Calculated properties

When defect complex V_O + 2 F near the heterointerface of an amorphous SiO2 film on amorphous InGaZnO4 (2.2 Å into the amorphous InGaZnO4 from interface 2) is calculated with hybrid DFT (HSE06) (remark: one site in one model), the net spin moment (charge state 0) is 0.00 μB.
When a nickel vacancy (VNi) in nickel monosilicide (NiSi) (Pnma, No. 62) is calculated with r²SCAN + transition-state theory with r²SCAN vibrations (remark: this method missed its lab check on diffusion in compounds; a lower path may exist), the log10 of the defect's own diffusion coefficient in cm²/s at 300 °C (along b) is -19.8.
We ran DFT (r2SCAN) on the hydrogen–zinc complex (H_{i}–Zn_{Ga}) in monoclinic gallium(III) oxide (charge 0, on the Ga site with 4 O at 1.84 to 1.87 Å, atom: O with 2 Ga at 1.81 to 1.88 Å and 1 Zn at 1.91 Å, 1.9 Å from the defect) and found that its Bader charge of O (ground state) is -1.29 e and its change in the Bader charge of O (from the perfect crystal) is 0.01 e.
We ran DD-PBE0 on HSE06 geometries on a vacancy of Si in beta-Si3N4 (P63/m) (charge -3, spin 1/2, about Cs symmetry, nucleus: N with 3 Si at 1.72 to 1.78 Å, 2.83 Å from the atom with the most spin) and found that its isotropic ¹⁴N hyperfine coupling a is 3.67 MHz, its axial ¹⁴N hyperfine coupling b (A∥ = a + 2b) is 0.82 MHz, its quadrupole coupling eQVzz/h of ¹⁴N is -2.75 MHz and its net spin on the atom (in its Voronoi cell) is 0.013 electrons.
We ran DFT (r2SCAN) on F_O in a-InGaZnO4 (Fermi level at the conduction band minimum, against ½F2 and ½O2) (remark: a learned potential made the glass; not checked against measurements; some sites trap no further electrons) and found that its standard deviation over sites of the formation energy (charge +1) is 0.31 eV.
We ran r²SCAN on r²SCAN+rVV10 geometries on a surface Mo atom (bonded to H and 10 Mo; level with the adsorbate-free surface's top heavy atom) beside reacted SiH2 (split into SiH (on Mo) and H (on Mo)) on Mo(110) (clean surface) (coverage 0.89 per nm²) (remark: other products may be lower) and found that its Bader charge of Mo (ground state) is 0.08 e and its Bader charge of Mo (with the core hole, counting its charge) is -0.36 e.
When monoclinic (P21/c) Hf0.5Zr0.5O2 with Gd on 6.25% of the cation sites and Ta on 6.25% of the cation sites (stress-free, one quasi-random Hf14Zr14Gd2Ta2O64 cell) is calculated with DFT (r2SCAN) (remark: not checked against measurements), the energy relative to the polar Pca21 phase is -46.4 meV per formula unit.
We ran PBEsol (partly with r²SCAN force constants) + T-matrix and Boltzmann transport on Ir on C's site in 3C-SiC (F-43m) (charge +1, no free-carrier scattering, 1e20 defects/cm³) (remark: the same calculation in r2SCAN missed its lab check on dopants that give free carriers; the defect's scattering is probably a little low; from a small supercell, whose images affect the defect strongly) and found that its lattice thermal conductivity at 300 K (free paths limited by boundaries to 20 nm) is 28.9 W/(m K), its lattice thermal conductivity at 300 K (free paths limited by boundaries to 100 nm) is 63.5 W/(m K) and its lattice thermal conductivity at 300 K (free paths limited by boundaries to 1000 nm) is 103 W/(m K).
We ran CCSD(T)//ωB97X-D3(BJ) on the gas-phase dissociative electron attachment e⁻ + InH2(NHtBu) → InH(NHtBu)⁻ + H (remark: not checked against measurements) and found that its thermochemical threshold energy at 0 K is 1.40 eV.
When Re-substituted 2H-MoSe2 (P63/mmc, 12.5% of the Mo sublattice, 2.0×10²¹ dopants/cm³) (bulk layered crystal, periodic array of neutral dopants, at the undoped r2SCAN+rVV10 lattice, no spin-orbit coupling) is calculated with LAK on r²SCAN+rVV10 geometries (remark: not checked against measurements), the shift on doping of the lowest level into which the conduction band edge splits (majority spin) is -0.197 eV, the spectral weight of the lowest level into which the conduction band edge splits (majority spin) is 58 %, the shift on doping of the second-lowest level into which the conduction band edge splits (majority spin) is -0.089 eV, the spectral weight of the second-lowest level into which the conduction band edge splits (majority spin) is 21 %, the shift on doping of the third-lowest level into which the conduction band edge splits (majority spin) is 0.006 eV and the spectral weight of the third-lowest level into which the conduction band edge splits (majority spin) is 8 %.
When polar orthorhombic (Pca21) ZrO2 with Sr on 3.12% of the cation sites and compensating vacancies on 1.56% of the O sites ((111) film at -2% biaxial strain, one quasi-random Zr31SrO63 cell, single domain, axis 1 the long one and 3 along the polarization as counted from fluorite) is calculated with DFT (LDA) (remark: not checked against measurements), the piezoelectric constant e33 is -2.64 C/m², the piezoelectric constant e31 is -0.92 C/m², the piezoelectric constant e32 is -2.21 C/m², the piezoelectric constant e15 is -0.09 C/m² and the piezoelectric constant e24 is 0.72 C/m².
When a perovskite SrTiO3/LaScO3 (111) superlattice (3 and 1 cation planes in turn, stress-free, space group P1, pseudocubic axes a ≤ b ≤ c) is calculated with PBEsol on r²SCAN+rVV10 geometries (remark: not checked against measurements; its symmetry isn't settled), the mean Born effective charge of Sr along a is 2.49 e, the mean Born effective charge of Sr along b is 2.55 e, the mean Born effective charge of Sr along c is 2.57 e, the mean Born effective charge of La along a is 4.15 e, the mean Born effective charge of La along b is 4.30 e and the mean Born effective charge of La along c is 4.32 e.
When an N atom (bonded to 2 C and Mo, and to Ru of the surface; one of 3 alike) of intact adsorbed Mo(NMe2)4 on bare Ru(0001) (coverage 0.99 per nm²) is calculated with PBEsol ΔSCF on r²SCAN+rVV10 geometries (remark: not checked against measurements), the core-level N 1s binding-energy shift (relative to N bonded to 2 C and Mo in gaseous Mo(NMe2)4, after adding the adsorbate-free surface's work function) is 1.06 eV.
We ran harmonic transition-state theory on RPBE//rev-vdW-DF2 on the reaction HCN* → CH* + N* on Si-terminated C49-TiSi2(021) (axes a < c < b) and found that its log10 of the forward rate constant in s⁻¹ (200 °C) is 5.8, its log10 of the forward rate constant in s⁻¹ (300 °C) is 7.1, its log10 of the forward rate constant in s⁻¹ (400 °C) is 8.0, its log10 of the backward rate constant in s⁻¹ (300 °C, per site at unit coverages) is -3.1 and its log10 of the reaction probability per collision from the gas (300 °C) is -0.8.
We ran DFT (r2SCAN) on wurtzite-structure AlN containing 25 at.% magnesium and 12.5 at.% tantalum relative to total cations ((0001) film at 0% biaxial strain, one quasi-random Al30Mg12Ta6N48 cell, single domain) (remark: not checked against measurements) and found that its piezoelectric constant e33 is 1.96 C/m², its piezoelectric constant e31 is -0.53 C/m², its piezoelectric constant e15 is -0.25 C/m² and its piezoelectric constant e31,f of a clamped film is -1.45 C/m².
When a Ru monomer on bare TiC(100) (unreacted with the surface) is calculated with r²SCAN+rVV10 (remark: this method missed its lab check), the binding energy against the free atom (positive if bound) is 4.30 eV.
When wurtzite-structure GaN containing 8.33 at.% magnesium and 8.33 at.% zirconium relative to total cations ((0001) film at +2% biaxial strain, one quasi-random Ga40Mg4Zr4N48 cell, single domain) is calculated with r²SCAN+rVV10 (remark: this method missed its lab check), the piezoelectric constant d33,f of a clamped film (along its normal) is 5.57 pm/V.
When the gas-phase ion-pair formation e⁻ + ZnMe(dmae) → Zn(dmae)⁺ + CH3⁻ + e⁻ (dmae: 2-dimethylaminoethoxo) is calculated with r²SCAN-D4//ωB97X-D3(BJ) (remark: not checked against measurements), the thermochemical threshold energy at 0 K is 9.78 eV.
We ran r²SCAN with semicore states on an O atom (bonded to 3 In at 2.09 to 2.21 Å) in amorphous In2O3 (defect-free, quenched sample 3) (remark: such values missed their lab check; a learned potential made the glass) and found that its quadrupole coupling C_Q of ¹⁷O is 6.42 MHz.
When the gas-phase reaction SiH3(NMe2) + NH3 → SiH3(NH2) + HNMe2 is calculated with CCSD(T)//PBE0-D3(BJ) (remark: not checked against measurements), the reaction enthalpy at 298 K is 4.6 kJ/mol.
We ran harmonic transition-state theory on RPBE//rev-vdW-DF2 on the reaction CH2CCH* → CHCCH* + H* on Si-terminated TaSi2(10-12) (remark: the surface itself rearranges) and found that its log10 of the forward rate constant in s⁻¹ (200 °C) is 5.2, its log10 of the forward rate constant in s⁻¹ (300 °C) is 6.6, its log10 of the forward rate constant in s⁻¹ (400 °C) is 7.6 and its log10 of the backward rate constant in s⁻¹ (300 °C, per site at unit coverages) is 5.2.
We ran B2GP-PLYP-D3(BJ)//ωB97X-D3(BJ) on dissociative electron attachment to gas-phase SeCl(SH) forming SH⁻ and SeCl (remark: not checked against measurements) and found that its thermochemical threshold energy at 0 K is 0.15 eV.
When a native palladium interstitial (Pd_{i}) in Pd2Al3 (P-3m1, No. 164) is calculated with PBEsol + transition-state theory with r²SCAN vibrations (remark: the same calculation in r2SCAN missed its lab check on diffusion in compounds), the log10 of the defect's own diffusion coefficient in cm²/s at 300 °C (in the basal plane) is -19.1.
We ran LAK ΔSCF on r²SCAN geometries on an O atom (neighbours In at 2.11 Å (which has 4 O), In at 2.11 Å (6 O), In at 2.12 Å (6 O); 2.83 Å from the defect) at an O vacancy holding one H (charge -1; as H on metal; the missing O was bonded to 2 In and 1 Ga; nearest metals In at 1.8 Å, In at 2.1 Å, Ga at 2.1 Å, In at 3.7 Å and Ga at 3.7 Å) in amorphous In-Ga oxide (In:Ga = 1:1) (remark: not checked against measurements; a learned potential made the glass; metals trap two of the electrons, and in HSE06 such forms are almost never as stable as charge +1; without the cell's charged background, about 0.2 eV higher per unit of positive charge) and found that its core-level O 1s binding-energy shift (relative to its element's mean in the defect-free film) is -0.97 eV.
When a Si dangling bond (backed by two Si and one Ge, a model of the Pb1 centre) near the interface of SiO2 on Si0.75Ge0.25(001) coherently strained to Si (1.0 Å into the Si0.75Ge0.25 from interface 1, total charge 0, reaction: Si• + H2O → Si-OH + H) is calculated with LC-ωPBE (remark: one path at one site in one model; the released atom ends up bonded, not free; not checked against measurements), the forward barrier is 2.03 eV, the reverse barrier is 2.07 eV and the reaction energy (final less initial state) is -0.04 eV.
When gaseous Rh(NH2)3⁻ (doublet, anion of: triamidorhodium) is calculated with ωB97X-D3(BJ), the zero-point energy is 2.002 eV.
We ran r²SCAN+rVV10 on wurtzite AlN with In on 8.33% of the cation sites ((0001) film at 0% biaxial strain, one quasi-random Al44In4N48 cell) and found that its mean Bader charge of Al is 2.50 e, its mean Bader charge of In is 1.55 e and its mean Bader charge of N is -2.42 e.
We ran BEEF-vdW on rescaled rev-vdW-DF2 geometries on a substitutional Ti atom in the top layer of W(100) (remark: the same calculation in rev-vdW-DF2 missed its lab check on pure metals) and found that its substitution energy (Ti taken from solid Ti, W returned to solid W) is -1.33 eV and its segregation energy (from the like site 4.6 Å deep, negative if this site is favored) is -0.90 eV.
We ran hybrid DFT (HSE06) on Rh on Hf's site in monoclinic HfO2 (P21/c) (net spin 0 μB at charge -1 and 1 μB at charge -2) (remark: such energies were too low in their lab check) and found that its vertical emission energy if radiative (electron capture at charge -1) is 0.24 eV and its vertical photoionization energy (electron release from charge -2) is 2.98 eV.
We ran RPBE on r²SCAN+rVV10 geometries on Li adatom on free-standing graphene with a tetravacancy (one C and its three nearest neighbours removed) (remark: not checked against measurements; leaving the opening costs more) and found that its barrier to pass through the sheet from where it lands is 0.13 eV.
When the entrance-channel complex of the gas-phase MoOF4 + C6H5OH → MoO(OC6H5)F3 + HF reaction (singlet; second reactant: a molecular model of a phenolic hydroxyl; surface modeled: an oxidised carbon mask, or a resist) is calculated with ωB97M-V//ωB97X-D3(BJ) (remark: not checked against measurements), the enthalpy at 298 K relative to the separated reactants is -60.1 kJ/mol.
When the etch step (*O)2SiF2 + MeOH(g) → (*O)SiF2(OCH3) + *OH (MeOH breaking the Si-O back bond; once the site has reacted with 1 HF) on α-cristobalite SiO2(101) with 4.9 single silanols per nm² (1.63 nm² cell) is calculated with HSE06-D3(BJ)//r²SCAN+rVV10 with a ωB97M-V cluster correction (remark: not checked against measurements), the adsorption energy before reaction (negative if bound) is -0.78 eV and the reaction energy (from the separated reactants to the product) is -0.09 eV.